We ran PBEsol on RbKS$_{5}$ (rubidium potassium sulfide) (space group Cm, No. 8) and found that its mean distance from the S site to its first shell of neighbours is 2.460 Å.
When Mn$_{3}$Ca$_{2}$As$_{2}$O$_{2}$ (space group I$\bar{4}$m2, No. 119) is calculated with r2SCAN, the magnetic moment is 0.50 μB/atom.
We ran HSE06 on MoGaB$_{4}$ (molybdenum gallium boride) (space group Immm, No. 71) (remark: without LO-TO splitting) and found that its highest zone-center phonon is 987 cm-1.
We ran SevenNet-0 (machine-learned potential) on hexagonal CoMnGe (space group P6$_{3}$/mmc, No. 194) (under uniaxial strain of -3% in the [11$\bar{2}$0] direction) and found that its energy relative to the unstrained cell is 6.570 meV/atom and its uniaxial stress, positive in tension is -5.540 GPa.
When BaGeSb (space group P$\bar{6}$m2, No. 187) (using the BaGeAs cell parameters) is calculated with HSE03 (remark: doubtful), the mean Fermi velocity is 6.811 10⁵ m/s.
We ran PBEsol+DMFT on InNbO$_{4}$ (indium niobium oxide) (space group P2/c, No. 13) and found that its largest lasting moment of a d shell in the paramagnet is 0.000 μB and its largest instantaneous moment of a d shell is 1.355 μB.
We ran PBEsol on KRhS$_{2}$ (potassium rhodium sulfide) (space group P$\bar{3}$m1, No. 164) and found that its elastic constant C13 is 39.41 GPa, its elastic constant C33 is 111.0 GPa, its elastic constant C44 is 31.45 GPa, its Poisson's ratio (Hill average) is 0.278, its longitudinal speed of sound in a polycrystal is 5.310 km/s and its transverse speed of sound in a polycrystal is 2.945 km/s.
When the In-Au-Bi compound InAu$_{2}$Bi (space group Pm, No. 6) (under an applied pressure of 8 GPa) is calculated with MACE-MPA-0 (machine-learned potential) (remark: doubtful: it relaxed to a cell whose proportions differ from the given one's by over 8%), the volume is 21.4 Å³/atom.
We ran DD-RSH-CAM on AcLaLi$_{4}$KCsAs$_{4}$ (space group Cm, No. 8) and found that its calculated band gap is 1.80 eV.
We ran PET-OMat-S (machine-learned potential) on the Co-Cu-Sn compound CoCu$_{2}$Sn$_{2}$ (space group P$\bar{6}$m2, No. 187) and found that its formation energy is -0.06 eV/atom.
We ran r2SCAN on Be$_{3}$HgSTe$_{3}$ (space group Amm2, No. 38) and found that its lowest optical phonon at the zone centre (negative if imaginary) is 32.72 cm⁻¹.
When ordered Ge$_{0.75}$Si$_{0.25}$ (space group Pmma, No. 51) (-3% biaxial strain parallel to (010)) is calculated with rVV10, the energy relative to the unstrained cell is 20.05 meV/atom and the mean in-plane stress, positive in tension is -4.708 GPa.
When Pt3S2Se4 (space group Cm) is calculated with LDA (remark: doubtful: it includes the strain energy of another functional's geometry), the formation energy is -0.43 eV/atom.
We ran rSCAN on ZrPtCu2 (space group Cmcm) (remark: doubtful: it includes the strain energy of another functional's geometry) and found that its formation energy is -0.51 eV/atom.
We ran PBE0-1/3 on BaSrNb$_{4}$O$_{12}$ (barium strontium niobium oxide) (space group P2/m, No. 10) and found that its shear modulus (Hill average) is 61.71 GPa, its Young's modulus (Hill average) is 159.9 GPa, its highest zone-centre vibration of the computed cell is 886.7 cm⁻¹, its Poisson's ratio (Hill average) is 0.296, its longitudinal speed of sound in a polycrystal is 6.263 km/s and its transverse speed of sound in a polycrystal is 3.374 km/s.
When Ba$_{2}$SrRuO$_{6}$ (barium strontium ruthenium oxide) (space group I4/m, No. 87) is calculated with HISS (remark: not the ground state), the largest spin moment on one atom is 1.233 μB.
We ran PET-OMAD-S (machine-learned potential) on MgHg2Zn2Se5 (space group Imm2) (remark: without LO-TO splitting) and found that its highest zone-center phonon is 310 cm-1.
When PtNO$_{2}$F$_{6}$ (space group Cmmm, No. 65) (under an applied pressure of 1.5 GPa) is calculated with PBEsol+SOC, the largest spin moment on one atom is 0.114 μB and the largest orbital moment on one atom, in size is 0.263 μB.
We ran WC on the Nb-Au-Ga compound NbAu$_{6}$Ga (space group P4/mmm, No. 123) and found that its calculated band gap is 0.00 eV.
We ran Stillinger-Weber (force field) on Hg$_{3}$Se$_{2}$Te (space group Cm, No. 8) and found that its volume is 29.9 Å³/atom.
We ran PET-OMAD-S (machine-learned potential) on Sr2WO5 (space group C2/c) (+2.4% biaxial strain in the (001) plane, other dimensions held) and found that its highest zone-centre vibration of the computed cell is 907.5 cm⁻¹, its energy relative to the unstrained cell is 8.142 meV/atom and its mean in-plane stress, positive in tension is 3.241 GPa.
We ran r2SCAN+rVV10 on LaNa$_{2}$O$_{6}$I (space group R$\bar{3}$, No. 148) and found that its volume is 13.7 Å³/atom.
When ordered In$_{0.5}$Ga$_{0.5}$Se (space group P3m1, No. 156) (under +4.5% shear between [11$\bar{2}$0] and [0001]) is calculated with r2SCAN+D3(BJ) (remark: without LO-TO splitting), the highest zone-center phonon is 271 cm-1.
We ran r2SCAN on the Ta-Mo-W compound TaMoW$_{2}$ (space group Fm$\bar{3}$m, No. 225) and found that its density of states within about 0.2 eV of the Fermi level is 0.389 states/eV per atom, its shear modulus (Hill average) is 119.1 GPa, its Young's modulus (Hill average) is 312.9 GPa, its elastic constant C11 is 472.4 GPa, its elastic constant C12 is 182.5 GPa and its elastic constant C44 is 104.5 GPa.